First-principles data

orthorhombic GeSi7 in Amm2, no. 38, biaxially strained by -1% in the (100) plane; rSCAN; me*: 0.27 m_e